orthorhombic NbMnGa (Imma, No. 74) / r2SCAN / electrons per atom (filled shells, Nb 4d): 4.3 / band centre from the Fermi level (filled shells, Nb 4d): -1.92 eV / electrons per atom (filled shells, Mn 3d): 5.6 / band centre from the Fermi level (filled shells, Mn 3d): -3.12 eV / electrons per atom (filled shells, Ga 4s): 1.1 / band centre from the Fermi level (filled shells, Ga 4s): -7.59 eV
tetragonal LaEu2SnN (P4/mmm, No. 123) / r2SCAN+rVV10 / electrons per atom (filled shells, N 2p): 4.0 / band centre from the Fermi level (filled shells, N 2p): -2.67 eV
orthorhombic FeNiIr (Imm2, No. 44) / r2SCAN / electrons per atom (filled shells, Fe 3d): 6.6 / band centre from the Fermi level (filled shells, Fe 3d): -3.36 eV / electrons per atom (filled shells, Ni 3d): 8.8 / band centre from the Fermi level (filled shells, Ni 3d): -2.01 eV / electrons per atom (filled shells, Ir 5d): 8.1 / band centre from the Fermi level (filled shells, Ir 5d): -3.51 eV
CoRuIr3 (C2/m) / r2SCAN / electrons per atom (filled shells, Co 3d): 7.6 / band centre from the Fermi level (filled shells, Co 3d): -2.85 eV / electrons per atom (filled shells, Ru 4d): 7.2 / band centre from the Fermi level (filled shells, Ru 4d): -3.54 eV / electrons per atom (filled shells, Ir 5d): 7.9 / band centre from the Fermi level (filled shells, Ir 5d): -4.03 eV
Ba3BiZr2O9 (P-3m1) / r2SCAN / electrons per atom (filled shells, Ba 5p): 5.9 / band centre from the Fermi level (filled shells, Ba 5p): -12.61 eV / electrons per atom (filled shells, Bi 6s): 1.4 / band centre from the Fermi level (filled shells, Bi 6s): -9.04 eV / electrons per atom (filled shells, Bi 6p): 1.2 / band centre from the Fermi level (filled shells, Bi 6p): -5.45 eV
monoclinic YMn3Si2 (C2/m, No. 12) / r2SCAN / electrons per atom (filled shells, Y 4d): 2.2 / band centre from the Fermi level (filled shells, Y 4d): -2.44 eV / electrons per atom (filled shells, Mn 3d): 5.7 / band centre from the Fermi level (filled shells, Mn 3d): -2.75 eV / electrons per atom (filled shells, Si 3p): 3.3 / band centre from the Fermi level (filled shells, Si 3p): -3.34 eV
orthorhombic Gd2OsB6 (Pbam, No. 55) / r2SCAN / electrons per atom (filled shells, B 2p): 2.4 / band centre from the Fermi level (filled shells, B 2p): -4.39 eV
monoclinic Hg3O2Cl2 (P21/c, No. 14) / r2SCAN / electrons per atom (filled shells, Hg 5d): 9.9 / band centre from the valence band top (filled shells, Hg 5d): -5.16 eV / electrons per atom (filled shells, O 2p): 5.1 / band centre from the valence band top (filled shells, O 2p): -2.75 eV / electrons per atom (filled shells, Cl 3p): 5.7 / band centre from the valence band top (filled shells, Cl 3p): -1.90 eV
trigonal SrInBi (P3m1, No. 156) / r2SCAN+rVV10 / electrons per atom (filled shells, Bi 6p): 3.9 / band centre from the valence band top (filled shells, Bi 6p): -2.70 eV
Sc2NiPt2 (Immm) / r2SCAN / electrons per atom (filled shells, Sc 3d): 1.8 / band centre from the Fermi level (filled shells, Sc 3d): -2.78 eV / electrons per atom (filled shells, Ni 3d): 8.9 / band centre from the Fermi level (filled shells, Ni 3d): -1.40 eV / electrons per atom (filled shells, Pt 5d): 9.0 / band centre from the Fermi level (filled shells, Pt 5d): -4.10 eV
Rb2YbP2O7 (C2/c) / r2SCAN / electrons per atom (filled shells, P 3p): 0.9 / band centre from the Fermi level (filled shells, P 3p): -10.03 eV / electrons per atom (filled shells, O 2p): 4.7 / band centre from the Fermi level (filled shells, O 2p): -7.83 eV
hexagonal BaCo2Ga9 (P6/mmm, No. 191) / r2SCAN / electrons per atom (filled shells, Ba 5p): 5.9 / band centre from the Fermi level (filled shells, Ba 5p): -14.06 eV / electrons per atom (filled shells, Co 3d): 8.0 / band centre from the Fermi level (filled shells, Co 3d): -2.04 eV / electrons per atom (filled shells, Ga 4s): 1.1 / band centre from the Fermi level (filled shells, Ga 4s): -6.39 eV
FeRuRh2Ir4 (P4/mmm) / r2SCAN / electrons per atom (filled shells, Fe 3d): 6.5 / band centre from the Fermi level (filled shells, Fe 3d): -3.38 eV / electrons per atom (filled shells, Ru 4d): 7.2 / band centre from the Fermi level (filled shells, Ru 4d): -3.03 eV / electrons per atom (filled shells, Rh 4d): 8.2 / band centre from the Fermi level (filled shells, Rh 4d): -3.32 eV
tetragonal BaIrZn2Sn (P4/mmm, No. 123) / r2SCAN / electrons per atom (filled shells, Ba 5p): 6.0 / band centre from the Fermi level (filled shells, Ba 5p): -14.21 eV / electrons per atom (filled shells, Ir 5d): 8.5 / band centre from the Fermi level (filled shells, Ir 5d): -3.13 eV / electrons per atom (filled shells, Zn 3d): 10 / band centre from the Fermi level (filled shells, Zn 3d): -7.28 eV
rhombohedral Rb2Pb(OH)6 (R-3, No. 148) / r2SCAN / electrons per atom (filled shells, O 2p): 5.0 / band centre from the valence band top (filled shells, O 2p): -1.80 eV / electrons per atom (filled shells, H 1s): 0.3 / band centre from the valence band top (filled shells, H 1s): -4.56 eV
MnPdTiSe4 (Cm) / r2SCAN / electrons per atom (filled shells, Se 4p): 4.6 / band centre from the Fermi level (filled shells, Se 4p): -3.64 eV
monoclinic C5H6ClCrNO3 (Cc, No. 9) / r2SCAN+rVV10 / electrons per atom (filled shells, N 2p): 3.5 / band centre from the valence band top (filled shells, N 2p): -5.98 eV / electrons per atom (filled shells, H 1s): 0.6 / band centre from the valence band top (filled shells, H 1s): -5.36 eV / electrons per atom (filled shells, Cr 3d): 4.0 / band centre from the valence band top (filled shells, Cr 3d): -3.13 eV
orthorhombic Cu4SBr3 (Pmn21, No. 31) / r2SCAN / electrons per atom (filled shells, Cu 3d): 9.7 / band centre from the Fermi level (filled shells, Cu 3d): -1.66 eV / electrons per atom (filled shells, S 3p): 5.0 / band centre from the Fermi level (filled shells, S 3p): -3.61 eV / electrons per atom (filled shells, Br 4p): 5.5 / band centre from the Fermi level (filled shells, Br 4p): -4.44 eV
triclinic C11H12O6 (P-1, No. 2) / r2SCAN+rVV10 / electrons per atom (filled shells, C 2p): 2.6 / band centre from the valence band top (filled shells, C 2p): -5.40 eV / electrons per atom (filled shells, H 1s): 0.6 / band centre from the valence band top (filled shells, H 1s): -5.76 eV / electrons per atom (filled shells, O 2p): 4.5 / band centre from the valence band top (filled shells, O 2p): -4.62 eV
monoclinic C6H5ClN4 (P21/c, No. 14) / r2SCAN+rVV10 / electrons per atom (filled shells, C 2p): 2.6 / band centre from the valence band top (filled shells, C 2p): -4.73 eV / electrons per atom (filled shells, H 1s): 0.7 / band centre from the valence band top (filled shells, H 1s): -4.90 eV / electrons per atom (filled shells, N 2p): 3.5 / band centre from the valence band top (filled shells, N 2p): -3.90 eV
Sc6SbP3S2 (C2/m) / r2SCAN / electrons per atom (filled shells, P 3p): 4.1 / band centre from the Fermi level (filled shells, P 3p): -3.44 eV / electrons per atom (filled shells, S 3p): 4.8 / band centre from the Fermi level (filled shells, S 3p): -4.93 eV
cubic Ba2PdScO6 (Fm-3m, No. 225) / r2SCAN / electrons per atom (filled shells, O 2p): 5.0 / band centre from the Fermi level (filled shells, O 2p): -1.94 eV
triclinic Tl2Mn(H2P2O7)2·2H2O (P-1, No. 2) / r2SCAN+U / electrons per atom (filled shells, Tl 6s): 2.0 / band centre from the valence band top (filled shells, Tl 6s): -3.31 eV / electrons per atom (filled shells, Tl 6p): 0.4 / band centre from the valence band top (filled shells, Tl 6p): -4.28 eV / electrons per atom (filled shells, Mn 3d): 5.2 / band centre from the valence band top (filled shells, Mn 3d): -1.75 eV
orthorhombic GdMnGe2O7 (Cmme, No. 67) / r2SCAN+U / electrons per atom (filled shells, Ge 4s): 0.6 / band centre from the valence band top (filled shells, Ge 4s): -7.53 eV / electrons per atom (filled shells, Ge 4p): 0.9 / band centre from the valence band top (filled shells, Ge 4p): -4.57 eV / electrons per atom (filled shells, O 2p): 5.0 / band centre from the valence band top (filled shells, O 2p): -2.80 eV